r2SCAN meta-GGA gives cubic lithium fluoride (LiF) [Fm-3m] (under uniaxial tension along [111], all other stress components relaxed) (remark: past the first instability in r2SCAN) a d_min(Li–F) at peak stress (neighbor pairs of the unstrained lattice) of 2.4 Å and a length of the longest original Li–F bond at the stress maximum of 2.40 Å.